DFT results

HfO$_{2}$ in the polar orthorhombic Pca2₁ phase with Al on 6.25% of the cation sublattice, layered by filling adjacent cation planes ⊥ b in turn, and charge-compensating vacancies on 1.56% of O sites, stress-free, Hf30Al2O63 cell, single domain, axis 1 the long one and 3 along the polarization as counted from fluorite by HSE06 (remark: not checked against measurements) => elastic stiffness constant C$_{11}$ 286 GPa, elastic stiffness constant C$_{22}$ 401 GPa, elastic stiffness constant C$_{33}$ 397 GPa, elastic stiffness constant C$_{23}$ 125 GPa, elastic stiffness constant C$_{13}$ 71 GPa, elastic stiffness constant C$_{12}$ 116 GPa